Compound & Symmetry & Case & Theory & Result & measured \\
\hline
alpha-GeTe & R3m & - & PBEsol & lowest zone-center optical phonon frequency (negative if imaginary) 74.81 cm-1; directionally averaged lattice thermal conductivity κL at 300 K 4.181 W/m-K; in-plane (⊥ c) lattice thermal conductivity at 300 K 4.411 W/m-K; lattice thermal conductivity in the c direction at 300 K 3.720 W/m-K; isotropic average of the lattice thermal conductivity tensor at 300 K in the absence of isotopic disorder 4.281 W/m-K & thermal conductivity 2.04 W/(m K) (lattice part), thermal conductivity 3.37 W/(m K) (rhombohedral, polycrystal, 7.8e+20 carriers per cm³, 298 K, lattice part), thermal conductivity 8 W/(m K) (rhombohedral, 300 K, total, p-type with high carrier concentration) \\
CdMg₄SSe₄ & No. 44 & - & PBEsol & lowest zone-center optical phonon frequency (negative if imaginary) 40.72 cm-1; relative permittivity εr (electronic contribution, averaged over directions) 5.093; directionally averaged lattice thermal conductivity κL at 300 K 5.496 W/m-K; isotropic average of the lattice thermal conductivity tensor at 300 K in the absence of isotopic disorder 5.690 W/m-K; n_avg (long-wavelength limit, mean over directions) 2.257 & - \\
Ba₂SrO₃ & No. 71 & - & rigid-ion Morse (force field) & lowest zone-center optical phonon frequency (negative if imaginary) 86.94 cm-1 & - \\
Cu₂CdGeS₂Se₂ & No. 42 & - & PBEsol & lowest zone-center optical phonon frequency (negative if imaginary) 49.24 cm-1 & - \\
Ba₂ZnSeO₆ & No. 225 & ε_biax = +2.4% in the (001) plane, all other strains zero & PBEsol & lowest zone-center optical phonon frequency (negative if imaginary) 70.48 cm-1 & - \\
YPt2Pd & P4/mmm & - & N12 & lowest zone-center optical phonon frequency (negative if imaginary) 112.1 cm-1 & - \\
MgCd₃SeTe₃ & No. 160 & - & r²SCAN & lowest zone-center optical phonon frequency (negative if imaginary) 24.77 cm-1 & - \\
Sc4In2AsTe & Cmmm & - & PET-OMat-S (machine-learned potential) & lowest zone-center optical phonon frequency (negative if imaginary) 49.81 cm-1 & - \\
SiGe8C & R3m & - & PET-OMAD-S (machine-learned potential) & lowest zone-center optical phonon frequency (negative if imaginary) 45.21 cm-1 & - \\
In₂S & No. 12 & - & PET-OMat-S (machine-learned potential) & lowest zone-center optical phonon frequency (negative if imaginary) 32.90 cm-1 & - \\
HfPt₂Au & No. 139 & - & r²SCAN & lowest zone-center optical phonon frequency (negative if imaginary) 108.6 cm-1 & - \\
SrCa3Ge4 & Cm & -2% uniaxial strain along [100] & PBEsol & lowest zone-center optical phonon frequency (negative if imaginary) 91.37 cm-1 & - \\